Simulation summary

formula	space group	case	method	theoretical band-gap energy [eV]
HfNbTi3C5	I4mm	(110) surface, 8.8 Å film	HSE12s	0.00
magnesium niobium oxide (Mg₂Nb₂O₇)	C2/m	(110) surface, 5.2 Å thick	HSE06	5.34
SrPd2Sb	Pmmn	-	PBEsol	0.00
(010) intermetallic Hf₂NbAl surface	Cmcm	14.8 Å thick	r²SCAN+SOC	0.00
Zr₂PtSi₂Ge	-	(100)-oriented film, ~8 Å thick, indexed on the ordered crystal's axes, outermost Ge replaced by Ta	HSE12	0.00
La3ZnIn2	P4/mmm	(110) surface, 8.0 Å film	HSE06	0.00
Ti2CoIr3	R-3m	-	LDA	0.00
Fe4PtNi	Pmmm	-	HSE12s	0.00